{"formula": "Mo2 S3 Se1 Te4 W2", "case": "2D sheet", "xc": "GGA-PBEsol", "remark": "doubtful: it includes the strain energy of another functional's geometry", "E_mix (reference: WMoS₂Te₂ and WMoSe₂Te₂ sheets of the same type) [meV atom⁻¹]": -1.516}